hybrid DFT (HSE06) predicts that rhombohedral BiSnSbTe4 (R3m, #160) has a calculated band gap of 0.65 eV.
MACE-MPA-0 (machine-learned potential) predicts that orthorhombic AgCd2GaTe4 (Pmn2_1, #31) (remark: without LO-TO splitting) has a highest zone-center phonon of 184 cm⁻¹.
HSE06+BSE predicts that α-sodium aluminum dioxide has a binding energy of the lowest direct exciton of 0.695 eV, an energy of the lowest bright exciton of 6.233 eV, an onset of strong absorption (10 per μm) of 6.040 eV, a reflectance at 589 nm of 7.011 % and a refractive index at 589 nm of 1.720. Measurements on NaAlO2 (Pna21) find a refractive index of 1.566 (at 589 nm).
DFT-PBEsol predicts that SrCa2SSe2 (Immm) has a highest zone-centre vibration of the computed cell of 233.3 cm⁻¹ and an energy of mixing from Sr3SSe2 and Ca3SSe2 in the Immm structure of 12.80 meV/atom.